Computed values

TiTa2O7 [#74] was studied in r2SCAN+rVV10, where its ΔH_f equals -3.19 eV atom⁻¹.

Within SCAN, Li9Be2As2O2Cl3 [#139] is found to have a ΔH_f of -1.54 eV atom⁻¹.

LaRuSiO5 [#2] was studied in HSE06, where its ΔH_f equals -2.54 eV atom⁻¹.

Within r2SCAN+rVV10, Sr2SnC3 [Fmmm] is found to have a ΔH_f of -0.39 eV atom⁻¹.

Within r²SCAN, Cs3AuSn4 [#115] is found to have a ΔH_f of -0.38 eV atom⁻¹.

Within r²SCAN, Ba2SrAl2N4 [#14] is found to have a ΔH_f of -1.15 eV atom⁻¹.

Within r²SCAN, LaYRhAl4Si2 [Amm2] is found to have a ΔH_f of -0.52 eV atom⁻¹.

Within r²SCAN, K2MgPb [#63] is found to have a ΔH_f of -0.24 eV atom⁻¹.

Pd5C3Bi [#149] was studied in r²SCAN, where its ΔH_f equals -0.10 eV atom⁻¹.

Within r2SCAN+rVV10, AlO(NO3) [#173] is found to have a ΔH_f of -1.46 eV atom⁻¹.

Within r²SCAN, CuSc3O5 [#11] is found to have a ΔH_f of -3.23 eV atom⁻¹.

Within r2SCAN+rVV10, elemental bismuth (Bi) [#141] is found to have a ΔH_f of 0.09 eV atom⁻¹.

Within r2SCAN+rVV10, Al2TiS4 [#59] is found to have a ΔH_f of -1.34 eV atom⁻¹.

BaNiAlSi2 [#62] was studied in r²SCAN, where its ΔH_f equals -0.37 eV atom⁻¹.

Within r²SCAN, HfTiCr3As5 [#160] is found to have a ΔH_f of -0.69 eV atom⁻¹.

Within GGA-PBEsol, LiFe3Al4 [#139] is found to have a ΔH_f of -0.28 eV atom⁻¹.